Simulation summary

1. SrAgBi (space group F-43m), (110) surface, 10.0 Å film: TM electron affinity χ 3.43 eV